compound, symmetry, method, bandwidth W of the frontier d manifold [eV], largest transfer integral within the frontier d-band manifold [eV], spread of the on-site energies of the frontier d orbitals [eV]
trilithium hexafluoroferrate (Li3FeF6), "R3, no. 146", PBEsol, 1.55, 0.032, 1.40